{"compound": "lanthanum hafnium oxide pyrochlore", "method": "HSE06", "calculated minimum vertical gap between the valence and conduction bands [eV]": 5.98}